First-principles data

Q: What does r²SCAN+rVV10 with HSE06 band edges give for a K dopant on a Ba site (KBa) in orthorhombic Ba3SnTeS4 in #63 (at (0, 0.35, 0.02), Wyckoff 8f, defect E_form minimized over allowed chemical potentials) (remark: further charges may be stable)?
A: The ΔH_f (E_F = E_VBM + E_g/2) is -0.06 eV.

Q: What does r²SCAN with HSE06 band edges give for interstitial H (H(i)) in monoclinic BaBi2B4O10 in #14 (Δμ at the growth limit of lowest defect ΔH_f)?
A: The ΔH_f (E_F = E_VBM + E_g/2) is 1.00 eV.

Task: estimate the r²SCAN result for a random alloy of Nb0.5Y0.5B2 in P6/mmm.
Answer: heat of formation -0.73 eV/atom

Q: What does HSE give for the (10-1) surface plane of monoclinic CaS3O10 in #14 (a half-occupied layer of O termination above a half-occupied layer of O, O, S3O2, CaO4, 2 O, CaO4, S3O2, O and 2 O, from the bulk band edges)?
A: The CBM depth below vacuum is 2.33 eV.

Q: What does r²SCAN give for the (0001) surface of La2CoSi3 in P6/mmm (ending in CoSi3 over 2 La and, on the other side, ending in 2 La over CoSi3)?
A: The mean specific surface energy is 1.53 J/m² and the azimuthally averaged mean surface stress (tensile > 0) is 0.5 N/m.

Q: What does r²SCAN with HSE06 band edges give for interstitial H in Rb2NaAl6F21 in C2 (in the growth that favours it most) (remark: By its imaginary polar vibration the perfect crystal would distort at 0 K, and these numbers are for the undistorted form)?
A: The E_form at the VBM (q = +1) is -3.50 eV, the E_form at the VBM (q = 0) is 3.35 eV and the E_form at the VBM (q = -1) is 10.27 eV.

Q: What does r²SCAN give for the (101) surface plane of orthorhombic YRhSi in #62 (Y2Si termination above Rh)?
A: The surface energy is 1.25 J/m².

Q: What does r²SCAN+rVV10 give for hexagonal Ba2Ni in #186?
A: The d_NN(Ba–Ni) is 3.05 Å.

Task: estimate the r²SCAN with HSE06 band edges result for interstitial C (C(i)) in zinc monoxide (ZnO) (remark: further charges may be stable).
Answer: number of unpaired electrons in the +4 charge state 0.00, number of unpaired electrons in the +2 charge state 0.00 and number of unpaired electrons in the +1 charge state 1

Task: estimate the r²SCAN result for the (11-2) surface of La5Pt2O12 in C2/m (ending in O over PtO4, O and 5 La).
Answer: half the trace of the surface stress tensor (tensile positive) 1.0 N/m

Task: estimate the HSE result for monoclinic CaIrF6 in #12.
Answer: calculated monolayer bandgap E_g 2.20 eV

Q: What does r²SCAN+U give for the (110) surface of K3FeO3 in C2/m (ending in O over K, from the bulk band edges)?
A: The ionization potential is 3.19 eV.

Q: What does r²SCAN give for the (10-11) surface plane of hexagonal NaBaPdH3 in #194 (a half-occupied layer of Na termination above BaH, from the bulk band edges)?
A: The CBM depth below vacuum is 0.77 eV.

Task: estimate the HSE result for the (001) surface plane of tetragonal hafnium(IV) oxide (HfO2) in #137 (O termination above Hf, from the bulk band edges).
Answer: ionization potential 9.03 eV

Q: What does r²SCAN give for the (001) surface plane of tetragonal Zn2SnGeP4 in #82 (a half-occupied layer of P termination above ZnSn, from the bulk band edges)?
A: The ionization potential is 5.41 eV.

Q: What does r²SCAN with HSE06 band edges give for a Ga-site vacancy (VGa) in triclinic ZnGa3ON3 in #1 (lattice site 1a (0.5 0.0 0.51), host decomposition products as atomic reservoirs) (remark: further charges may be stable)?
A: The E_form at the VBM (q = +3) is 3.19 eV, the E_form at the VBM (q = +2) is 4.18 eV, the E_form at the VBM (q = +1) is 4.86 eV, the E_form at the VBM (q = 0) is 6.09 eV, the E_form at the VBM (q = -1) is 7.53 eV and the E_form at the VBM (q = -2) is 9.61 eV.

Q: What does r²SCAN+rVV10 with HSE06 band edges give for a Mg dopant on a Li site (MgLi) in rhombohedral lithium hexachloroniobate (LiNbCl6) in #148 (remark: further charges may be stable; The perfect crystal gains by a distortion that a defect or a carrier set off in another calculation, so it is probably unstable at 0 K, and these numbers are for the undistorted form)?
A: The number of unpaired electrons in the +1 charge state is 0.00 and the number of unpaired electrons in the 0 charge state is 1.

Q: What does DD-RSH-CAM give for a N-site vacancy (VN) in orthorhombic magnesium germanium nitride (Wyckoff position 4a (0.1, 0.14, 0.41))?
A: The (+2/+3) CTL above the VBM is 1.16 eV, the (+2/+3) CTL below the CBM is 3.69 eV, the (+1/+2) CTL above the VBM is 1.20 eV, the (+1/+2) CTL below the CBM is 3.66 eV, the (0/+1) CTL above the VBM is 3.43 eV and the (0/+1) CTL below the CBM is 1.42 eV.

Q: What does r²SCAN with HSE06 band edges give for a Tm dopant on a Mg site (TmMg) in cubic Mg6TiO8 in #225 (remark: 4f levels left out)?
A: The (0/+1) CTL above the VBM is 4.60 eV and the (0/+1) CTL below the CBM is 0.87 eV.

Q: What does r²SCAN+rVV10 give for monoclinic NpSnBr6 in #12?
A: The mean atomic volume is 34.8 A^3/atom.

Task: estimate the HSE result for a defect pair of a Ge-site vacancy and an O-site vacancy (VGe–VO) in argutite (germanium(IV) oxide) (remark: v_Ge–v_O can rearrange into a lower defect).
Answer: metastable (-1/0) CTL above the VBM 1.09 eV and metastable (-1/0) CTL below the CBM 2.65 eV

Task: estimate the r²SCAN result for a self-trapped hole in chalcopyrite BeSiAs2 (remark: no self-trapped carrier was found).
Answer: trapping energy 0.00 eV

Q: What does r²SCAN give for the (111) surface plane of fluorite-type AuGa2 (Ga termination above Au)?
A: The surface energy is 0.75 J/m².

Task: estimate the r²SCAN with HSE06 band edges result for a Ge dopant on an As site (GeAs) in gallium monoarsenide (GaAs) (Δμ at the growth limit of lowest defect ΔH_f).
Answer: ΔH_f (E_F = E_VBM + E_g/2) 0.13 eV

Q: What does HSE give for a defect pair of a Ga dopant on a Zr site and a Sr dopant on a Zr site (GaZr–SrZr) in m-zirconium(IV) oxide (remark: the host may rearrange around Ga_Zr–Sr_Zr(-1))?
A: The metastable (-2/-1) CTL above the VBM is 2.09 eV and the metastable (-2/-1) CTL below the CBM is 3.12 eV.

Task: estimate the r²SCAN result for the (001) surface of Y2IrPtSi4 in Amm2 (ending in half a plane of Y over Si).
Answer: work function Φ 3.12 eV

Q: What does r²SCAN with HSE06 band edges give for a Zr dopant on an Y site (Zr(Y)) in orthorhombic yttrium vanadate (YVO4) in #63 (remark: further charges may be stable)?
A: The number of unpaired electrons in the +1 charge state is 0.00 and the number of unpaired electrons in the 0 charge state is 1.

Q: What does r²SCAN+rVV10 give for the (31-2) surface plane of monoclinic Sc4SbTe4 in #12 (Sc4SbTe4 termination above Sc4SbTe4)?
A: The work function Φ is 4.01 eV.

Q: What does r²SCAN with HSE06 band edges give for a F dopant on a S site (FS) in rhombohedral ZnGa4As4S in #160 (Δμ at the growth limit of lowest defect ΔH_f) (remark: further charges may be stable)?
A: The E_form at the VBM (q = +1) is 0.55 eV, the E_form at the VBM (q = 0) is 1.82 eV and the E_form at the VBM (q = -1) is 2.05 eV.

Task: estimate the r²SCAN result for the (001) surface plane of orthorhombic Nd2Ni2Al in #71 (Nd termination above Ni2Al).
Answer: half the trace of the surface stress tensor (tensile positive) 3.1 N/m

Q: What does r²SCAN give for the (110) surface plane of cubic Ti6PdSb in #200 (a half-occupied layer of PdSb termination above 2 Ti)?
A: The surface energy is 1.92 J/m².

Q: What does r²SCAN give for the (10-2) surface plane of monoclinic Na2BeGeO4 in #14 (Na termination above O)?
A: The surface energy is 0.62 J/m².